[r2SCAN+rVV10] ZnIn2SnO6 (space group Pna21): calculated Eg = 1.5 eV
[r2SCAN+U+rVV10] CrMoF7 (space group Cmcm): calculated Eg = 2.3 eV